First-principles data

With r²SCAN, we obtain for a (100) slab of CuAl2-type AgIn2 (film 10.2 angstroms in thickness) a surface energy of 0.66 J/m². Calculations on ZrNb2VN4 (space group No. 44) with MACE-MPA-0 (machine-learned potential) yield a shear modulus (Hill average) of 137.5 GPa, a Young's modulus (Hill average) of 352.0 GPa, a Poisson's ratio (Hill average) of 0.280, a longitudinal speed of sound in a polycrystal of 7.780 km/s, a transverse speed of sound in a polycrystal of 4.301 km/s and an elastic Debye temperature of 647.0 K. Calculations on an I_Se center (next to 1 Hf and 2 Ti) in a sheet of HfTi2VSe8 (substitution level 1/16) with r²SCAN yield a lattice constant a of 6.274 Å, a lattice constant b of 7.269 Å, a height between the outermost atoms of 3.417 Å, a mean distance from the doped site to its 3 nearest neighbours of 2.982 Å and a change in area per atom of 2.739 %. Calculations on a (111) slab of Ni6Zn2C (space group No. 225) (film 8.3 angstroms in thickness) with r²SCAN+rVV10 yield a surface energy of 2.46 J/m². With WC, we obtain for Ti2CoIn (space group No. 12) (remark: doubtful: it includes the strain energy of another functional's geometry) a formation energy of -0.30 eV per atom. Calculations on a (010) slab of HfNb3C2N2 (space group No. 8) (film 6.1 angstroms in thickness) with PBEsol (remark: doubtful: the cells may differ in a second way, such as a distortion that only some of them made, so their differences needn't come from the stated change) yield a surface energy of 3.19 J/m². With r²SCAN, we obtain for a Pd_Zr center in ZrB2 (space group No. 164) (substitution level 1/18) a density of states within about 0.4 eV of the Fermi level of 0.157 states/eV per atom. With AM05, we obtain for a (110) film of CdZnS2 (about 10 Å thick ({21-30} on the underlying hexagonal axes)) an ionization potential of 5.55 eV. With PBEsol, we obtain for CuBSTe (space group No. 24) a bulk modulus of 94 GPa. With LAK, we obtain for Fr3KBr2Cl2 (space group No. 65) an energy of mixing from Fr3KBr4 and Fr3KCl4 in the Cmmm structure of 1.195 meV/atom. With HSE06, we obtain for Ca2AgIn8 (space group No. 123) a density of states within about 0.4 eV of the Fermi level of 0.380 states/eV per atom. Calculations on a (110) thin film of ScAu (approx. thickness 14 Å, Mn instead of the outermost Sc) with optB88-vdW yield a net magnetic moment of 0.71 μB per atom. Calculations on Y2Pt3AlSi4 (space group No. 115) with BLYP yield a density of states within about 0.4 eV of the Fermi level of 0.290 states/eV per atom. With PBEsol, we obtain for a neutral Ni-on-Zr antisite in Zr3PdNiCuAl3 (space group P-6) (27-atom cell) a density of states within about 0.4 eV of the Fermi level of 0.656 states/eV per atom. With MACE-MPA-0 (machine-learned potential), we obtain for BaSrPd2Pb6 (space group No. 38) a volume of 30.6 Å³ per atom. Calculations on a neutral Se_Sn center (site 2 of 2) in Pb3Sn2SeTe4 (space group No. 8) (30-atom supercell) with r²SCAN yield a mean outward shift of the defect site's first shell of neighbours of 0.041 Å and a largest shift of a host atom of 0.235 Å.